Calculated properties

C54 TiGe2 (space group Fddd) by WC (remark: doubtful: it includes the strain energy of another functional's geometry) → formation energy from the elements -0.5 eV atom⁻¹
PtCuAl4 (space group Cmme) by DFT (PBEsol) → formation energy from the elements -0.4 eV atom⁻¹